| crystal | symmetry | case | functional | remark | result | observed |
|---|---|---|---|---|---|---|
| L21 TiCo2Sn | - | - | GGA-PBE | doubtful | density of states within about 0.2 eV of the Fermi level 0.323 states/eV per atom; spin polarisation near the Fermi level 67.60 % | - |
| tetragonal HfZrO4 (hafnium zirconate) | I-4m2 | +4.5% shear strain between [110] and [001] | GGA-PBEsol | - | lowest optical phonon at the zone centre (negative if imaginary) 125.5 cm⁻¹; mean electronic relative permittivity 4.337; long-wavelength refractive index (mean over directions) 2.083 | - |
| orthorhombic AlAs (aluminium arsenide) | Cmcm | - | GGA-PBE | doubtful | calculated band gap 0.00 eV | AlAs (F-43m): band gap = 2.16 eV (approximate) |
| LaFeSe3 | Pm-3m | - | HSE03 | - | calculated band gap 0.00 eV | - |
| trigonal CdHgZn2Te4 | P3m1 | - | LDA | - | electron effective mass 0.04 electron masses | - |
| orthorhombic MnCoNi2 | Pmmm | +1% uniaxial strain along [001] | PW91 | - | magnetic moment 0.00 μB per atom | - |
| monoclinic Si5Ge7 | Cm | at 3 GPa | GGA-PBEsol | doubtful: the gap is so narrow that the bands may be crossed or inverted | calculated band gap 0.13 eV | - |
| Mg3Cd2ZnSe6 | P1 | Cm order with 50% unlike pairs | GGA-PBEsol | - | energy relative to the Cm order with 40% unlike pairs -1.706 meV/atom | - |